Calculated properties

Q: What does PBEsol give for a neutral P vacancy (site 3 of 4) in Ga2AlNP2 [Cm] (36-atom cell)?
A: The average outward displacement of the defect's nearest neighbors is -0.515 Å and the largest displacement of a host atom is 1.477 Å.

Q: What does r2SCAN give for a neutral missing platinum atom (6-fold site) in Ca1 Mg2 Pt9 [R3̄m, rhombohedral] (cell size N_atoms = 36)?
A: The average outward displacement of the defect's nearest neighbors is -0.203 Å and the largest displacement of a host atom is 0.454 Å.

Q: What does PBEsol give for a neutral missing cobalt atom in Al1 Co2 Hf2 Pt2 Zn1 [P4̄m2, tetragonal] (cell size N_atoms = 32)?
A: The average outward displacement of the defect's nearest neighbors is -0.002 Å and the largest displacement of a host atom is 0.054 Å.

Q: What does r2SCAN give for a neutral missing yttrium atom (site 1 of 2) in Pt12 Ta1 Y3 [P4/mmm, tetragonal] (cell size N_atoms = 32)?
A: The average outward displacement of the defect's nearest neighbors is -0.094 Å and the largest displacement of a host atom is 0.161 Å.